Simulation summary

one tungsten adatom on a 1×1 commensurate ruthenium overlayer two atomic layers thick on Ir(111) by r2SCAN+rVV10 (remark: not checked against measurements; the program warned about an electronic state; the added element's arrangement is assumed) -> hopping diffusion barrier in the easiest direction 0.610 eV